First-principles data

## a-InGaZnO$_4$ (cooling rate 270 K/ps), H atom (neighbours Zn at 1.63 Å (which has 3 O), Zn at 2.13 Å (3 O), In at 2.16 Å (5 O); nearest O at 2.63 and 2.78 Å) at an O vacancy holding one H (charge 0; as H on metal; the missing O was bonded to 1 In, 1 Ga and 2 Zn; nearest metals Zn at 1.7 Å, In at 2.1 Å, Ga at 2.3 Å, Zn at 2.4 Å and In at 3.4 Å)
HSE06 on r2SCAN geometries results
remark: a learned potential made the glass; it may ionize in a larger cell; this form is never the stable one in HSE06
l = 0 component of the spin population in the atom's PAW augmentation sphere: 0.034 electrons

## amorphous In-Ga-O with In:Ga = 2:1, In atom (neighbours O at 2.15, 2.17, 2.21, 2.30, 2.42, 2.46 and 2.58 Å; nearest metal In at 3.08 Å; 4.04 Å from the defect) at an O vacancy (charge +1; the missing O was bonded to 4 In; nearest metals In at 1.9 Å, In at 2.1 Å, In at 2.3 Å, In at 2.5 Å and Ga at 3.4 Å)
LAK on r2SCAN geometries results
remark: a learned potential made the glass; it may ionize in a larger cell; this form is never the stable one in HSE06
l = 0 component of the spin population in the atom's PAW augmentation sphere: 0.005 electrons
p-orbital spin population in the atom's PAW sphere: 0.000 electrons
d-projected spin population within the atomic PAW sphere: 0.000 electrons

## amorphous Ga-Zn-O with Ga:Zn = 1:1, Zn atom (neighbours O at 1.94 and 2.05 Å; H at 1.63 Å; nearest metal Ga at 2.54 Å; 1.63 Å from the defect) at an O vacancy holding one H (charge 0; as H on metal; the missing O was bonded to 1 Ga and 3 Zn; nearest metals Zn at 1.7 Å, Zn at 2.0 Å, Ga at 2.2 Å, Zn at 2.7 Å and Ga at 3.3 Å)
HSE06 on r2SCAN geometries results
remark: a learned potential made the glass; this form is never the stable one in HSE06
l = 0 component of the spin population in the atom's PAW augmentation sphere: 0.038 electrons
p-orbital spin population in the atom's PAW sphere: 0.065 electrons
d-projected spin population within the atomic PAW sphere: 0.012 electrons

## amorphous Ga-Zn-O with Ga:Zn = 1:2, O atom (neighbours Ga at 1.84 Å (which has 3 O), Zn at 1.88 Å (4 O), Zn at 1.88 Å (4 O); 3.22 Å from the defect) at an O vacancy holding one H (charge 0; as H on metal; the missing O was bonded to 3 Ga; nearest metals Ga at 1.7 Å, Ga at 1.9 Å, Ga at 2.1 Å, Zn at 2.6 Å and Zn at 3.4 Å)
DFT (r2SCAN) results
remark: a learned potential made the glass; it may ionize in a larger cell; this form is never the stable one in HSE06
l = 0 component of the spin population in the atom's PAW augmentation sphere: 0.006 electrons
p-orbital spin population in the atom's PAW sphere: 0.055 electrons

## amorphous In-Zn-O with In:Zn = 2:1, In atom (neighbours O at 2.02, 2.04, 2.29, 2.30 and 2.31 Å; nearest metal Zn at 3.11 Å; 5.12 Å from the defect) at an O vacancy holding one H (charge 0; as H on metal; the missing O was bonded to 3 In; nearest metals In at 1.7 Å, Zn at 2.4 Å, In at 2.5 Å, Zn at 2.5 Å and Zn at 3.2 Å)
HSE06 on r2SCAN geometries results
remark: a learned potential made the glass; the structure isn't a minimum in HSE06; it may ionize in a larger cell; this form is never the stable one in HSE06
l = 0 component of the spin population in the atom's PAW augmentation sphere: 0.001 electrons
p-orbital spin population in the atom's PAW sphere: 0.000 electrons
d-projected spin population within the atomic PAW sphere: 0.000 electrons

## amorphous multicomponent oxide with In, Ga and Zn cations in a mole ratio of 10:1:1, In atom (neighbours O at 2.14, 2.16, 2.17, 2.18, 2.18 and 2.39 Å; nearest metal Ga at 3.02 Å; 5.08 Å from the defect) at an O vacancy (charge +1; the missing O was bonded to 3 In; nearest metals In at 1.7 Å, In at 2.2 Å, In at 2.3 Å, In at 3.2 Å and In at 3.6 Å)
LAK on r2SCAN geometries results
remark: a learned potential made the glass; this form is never the stable one in HSE06
l = 0 component of the spin population in the atom's PAW augmentation sphere: 0.002 electrons
p-orbital spin population in the atom's PAW sphere: 0.001 electrons
d-projected spin population within the atomic PAW sphere: 0.001 electrons

## amorphous multicomponent oxide with In, Ga and Zn cations in a mole ratio of 2:3:1, In atom (neighbours O at 2.02, 2.06, 2.07 and 2.09 Å; nearest metal In at 3.19 Å; 2.45 Å from the defect) at an O vacancy (charge +1; the missing O was bonded to 2 In and 2 Ga; nearest metals Ga at 1.8 Å, Ga at 2.1 Å, In at 2.2 Å, In at 2.5 Å and Zn at 3.3 Å)
DFT (r2SCAN) results
remark: a learned potential made the glass; this form is never the stable one in HSE06
l = 0 component of the spin population in the atom's PAW augmentation sphere: 0.006 electrons
p-orbital spin population in the atom's PAW sphere: 0.008 electrons
d-projected spin population within the atomic PAW sphere: 0.004 electrons

## amorphous multicomponent oxide with In, Ga and Zn cations in a mole ratio of 4:1:1, In atom (neighbours O at 2.09, 2.09, 2.11, 2.14 and 2.17 Å; nearest metal In at 3.14 Å; 2.36 Å from the defect) at an O vacancy (charge +1; the missing O was bonded to 3 In and 2 Zn; nearest metals In at 2.4 Å, Zn at 2.4 Å, In at 2.5 Å, Zn at 2.5 Å and In at 2.6 Å)
DFT (r2SCAN) results
remark: a learned potential made the glass; it may ionize in a larger cell; this form is never the stable one in HSE06
l = 0 component of the spin population in the atom's PAW augmentation sphere: 0.003 electrons
p-orbital spin population in the atom's PAW sphere: 0.001 electrons
d-projected spin population within the atomic PAW sphere: 0.001 electrons